Computed values

the first transition state in the aqueous cleavage of the Si-O bond of Si(OH)2F-OSi(OH)3 (a cluster model of SiO2) by OH⁻, 3 further explicit waters, etchant at 1 mol/L, associative path; at this point: Si-O forms and H transfer by B3LYP-D4/C-PCM → r(Si–O_leaving) 1.661 Å, absolute value of the imaginary frequency 607 cm-1, Si···O distance for the bond being formed 1.952 Å, entering group–reaction centre–leaving group angle 88 °
SiCl4 adsorbed at the bare (100) facet of TiC, not dissociated, surface concentration 0.82E14 cm-2 by rev-vdW-DF2 → shortest Si-C bond length between adsorbate and surface 1.84 Å
Si0.5Ge0.5(100)-(2×1) with its dimer atoms each bearing one Cl, etch step (*Ge)2GeCl2 → the surface without it + GeCl2(g) (GeCl2 leaving; once the site has reacted with 1 Cl2), at a site where one Ge atom starts bonded to Cl at 2.14, Cl at 2.25, Ge at 2.43, Ge at 2.53 Å, 1.22 nm² cell by RPBE//r²SCAN+rVV10 (remark: r2SCAN+rVV10 missed its lab check on barriers; a lower path may exist; includes the strain of a crowded layer; one random arrangement of the alloy) → energy barrier from the start of the reaction path 0.51 eV, energy barrier of the back reaction from an intermediate 0.67 eV, overall barrier height with desorption, max(E_j − E_i) for state j after state i 0.51 eV
hydroxylated m-ZrO2(-111) surface (4.5 bridging OH/nm²), reaction Mo(CO)6 → MoC6O6* (in which its C bonds to the surface's O), 1.33 nm² supercell by r²SCAN+rVV10 → C-O distance of the bond formed in the reaction, in the product geometry 1.32 Å
the gas-phase dissociative electron attachment e⁻ + Si(NCO)3 → Si(NCO)2⁻ + NCO by ωB97M-V//ωB97X-D3(BJ) (remark: not checked against measurements) → thermodynamic threshold energy at 0 K 1.97 eV
*Al(C2H5)Br → *AlBr + *C2H5 on the Al-terminated (110) facet of Al3Ti by optB88-vdW//rev-vdW-DF2 (remark: the same calculation in rev-vdW-DF2 missed its lab check; the top lies below the separated reactants or products) → E_TS − E_IS, with the adsorbed reactant as initial state 0.43 eV
gaseous SnCl(OH), name: chloro(hydroxo)tin by ωB97X-D3(BJ) → E_ZPE 0.387 eV
reaction [Ga(C2H4NO2)(H2O)4]²⁺ ⇌ [Ga(C2H4NO2)(OH)(H2O)3]⁺ + H⁺ in aqueous solution, ligand, in any protonation state: glycinate by PBE0-D3(BJ)/SMD//B3LYP-D4 with no outer waters and a literature proton hydration energy (remark: the same calculation in ωB97M-V/SMD missed its lab check; the method's mean absolute error on like measurements is 4.1 log units) → acid dissociation constant (pKa) at 25 °C -0.3
W(110) clean surface, reaction N2H4 → NHNH2* + H* (dissociative adsorption), 1.13 nm² surface cell by r²SCAN+rVV10 → TS bond length of the H–N bond that is cleaved 1.28 Å, lower bound on the magnitude of the imaginary frequency at the transition state 1204 cm-1
non-crystalline In-Zn oxide of metal composition In:Zn = 5:1, O atom (bonded to 3 In; 2.77 Å from the defect) at an O vacancy (charge +2; the missing O was bonded to 3 In; nearest metals In at 2.0 Å, In at 2.3 Å, In at 2.7 Å, In at 3.2 Å and In at 3.3 Å) by DFT-r2SCAN (remark: such values missed their lab check; a learned potential made the glass) → ¹⁷O NMR quadrupolar coupling parameter C_Q 4.07 MHz, quadrupolar asymmetry parameter η_Q 0.53
Ru self-diffusion along the Σ7 (0001) twist grain boundary in hcp Ru by DFT-PBEsol (remark: the same calculation in r2SCAN missed its lab check) → diffusion activation energy along [3-1-20], including any defect formation 3.74 eV, diffusion activation energy along [-15-40], including any defect formation 3.74 eV, activation energy difference relative to bulk diffusion, along the easiest direction -1.82 eV
wurtzite AlN in P63mc, interstitial Mo by r²SCAN with HSE06 band edges (remark: a lower state may be missing; less sure for a partly filled d or f shell; an unsure finite-size correction; the host's gap may be too narrow; the guest may have taken a host atom's site) → (4+/3+) charge transition level above the VBM 0.78 eV, (4+/3+) charge transition level below the CBM 4.82 eV
Pt(PF3)2 dissociation into Pt(PF3) and PF3 on the Si-terminated (011) surface of PtSi (lattice axes b < a < c) by optB88-vdW//rev-vdW-DF2 (remark: this method puts whole depositions too far uphill) → reaction energy relative to isolated adsorbed species, without coadsorbate interactions 0.64 eV
clean C54-TiSi2(001) slab, surface Ti atom (bonded to H and 8 Si, and to Ge of the adsorbate; level with the adsorbate-free surface's top heavy atom; one of 2 alike) beside intact adsorbed GeH4, at a coverage of 0.64/nm² by PBEsol ΔSCF on r²SCAN+rVV10 geometries (remark: its lab check passed, but had no case like this; the thin slab distorts; the surface is metastable, as it has a lower form; partly dissociated, with a bond stretched by over 18%; its calibration, in a metal, may not carry over; at best metastable, as a reacted form is lower) → Fermi-referenced Ti 2p3/2 XPS binding energy calibrated to a single measured peak 453.91 eV
conversion of [Hg(H2O)6]²⁺ to dissolved [Hg(C2O4)(H2O)3] in water with uptake of one C2O4²⁻ and loss of 3 H2O, ligand, in any protonation state: oxalate by DLPNO-CCSD(T)/CBS//B3LYP-D4 plus ωB97M-V/SMD solvation with no outer waters (remark: the same calculation in ωB97M-V/SMD missed its lab check; the method's mean absolute error on like measurements is 9.5 log units) → log10 of the complex formation constant at 25 °C 18.8
pair of neutral C and Tc atoms in vacuum, ΔE = E_pair − ΣE_atom, lowest electronic state identified by scalar-relativistic LDA (remark: not checked against measurements) → V(r = 1 Å) 25.55 eV, V(r = 1.1 Å) 10.49 eV, V(r = 1.2 Å) 1.779 eV, V(r = 1.3 Å) -3.230 eV, V(r = 1.4 Å) -6.107 eV
ε-Au3In, a < b setting by r²SCAN with spin–orbit coupling (remark: not checked against measurements) → λ 0.688, electron–phonon transport coupling parameter λ_tr for current along a 0.729, electron–phonon transport coupling parameter λ_tr for current along b 0.796, λ_tr,c 0.716, logarithmically averaged phonon energy ħω_log 5.24 meV
gas-phase DEA channel BH(AsH3) + e⁻ → BH⁻ + AsH3 by CCSD(T)//ωB97X-D3(BJ) (remark: not checked against measurements; a ground state's spin is unsure; a species has a lower, rearranged form; the neutral has a lower form) → thermodynamic threshold energy at 0 K 0.08 eV
Zn_Ga in free-standing monolayer GaTe by DFT-HSE06 (remark: such values missed their lab check) → (1+/0) charge transition level above the VBM 0.20 eV, (1+/0) charge transition level below the CBM 1.97 eV, vacuum-aligned ε(+1/0) -5.53 eV, (0/1-) charge transition level above the VBM 0.79 eV, (0/1-) charge transition level below the CBM 1.38 eV, vacuum-aligned ε(0/-1) -4.94 eV
Mo_3/ML-MoTe2 (ML = monolayer), minimum-energy configuration found, non-reacted with the surface by rev-vdW-DF2 (remark: the same calculation in r2SCAN+rVV10 missed its lab check; an atom lies within the surface; includes the cost of raising sunken adatoms to the surface; rests on an intact structure that is metastable against reacting with the surface; the flat form isn't level) → E_detach (one atom to an isolated adatom) 0.14 eV
pristine RuAl (110) facet, Ru atom (bonded to 7 C, and to 2 Al and 2 Ru of the surface) of intact adsorbed Ru(EtCp)2, at a coverage of 1.00/nm² by PBEsol ΔSCF on r²SCAN+rVV10 geometries (remark: not checked against measurements; partly dissociated, with a bond stretched by over 18%; at best metastable, as a reacted form is lower; less sure for a transition metal in a compound) → core-level Ru 3d5/2 binding-energy shift (relative to Ru bonded to 10 C in gaseous Ru(EtCp)2, after adding the adsorbate-free surface's work function) -0.99 eV
3C-SiC in F-43m, Er on Si's site, charge -1, no free-carrier scattering by PBEsol (partly with r²SCAN force constants) + T-matrix and Boltzmann transport (remark: the same calculation in r2SCAN missed its lab check on dopants that give free carriers; the defect's scattering is probably a little low; from a small supercell, whose images affect the defect strongly) → defect density threshold for 10% suppression of κ_ph at T = 300 K 1.8e+18 cm⁻³, defect density threshold for 50% suppression of κ_ph at T = 300 K 3.6e+19 cm⁻³
unpassivated TiN(100) surface, reaction MoO2Cl2 → MoO2Cl* + Cl* (dissociative adsorption), 1.16 nm² surface cell by transition-state theory on rev-vdW-DF2//r²SCAN+rVV10 (remark: r2SCAN+rVV10 missed its lab check on barriers) → log10 k (s⁻¹) for barrier crossing from the adsorbed state, 100 °C 0.9, log10 k (s⁻¹) for barrier crossing from the adsorbed state, 200 °C 3.4, log10 k (s⁻¹) for barrier crossing from the adsorbed state, 300 °C 5.0, log10 k (s⁻¹) for barrier crossing from the adsorbed state, 400 °C 6.1
gaseous AlMe2(NSi2H6), name: (disilylamido)dimethylaluminium by ωB97M-V//ωB97X-D3(BJ) (remark: not checked against measurements) → adiabatic ionization energy 8.82 eV, adiabatic electron affinity 0.12 eV, anion VDE 1.07 eV